{"formula": "magnesium zirconium trioxide", "sg": "Pnma", "xc": "DFT (LDA)", "remark": "doubtful: it includes the strain energy of another functional's geometry", "ΔEf [eV per atom]": -3.4}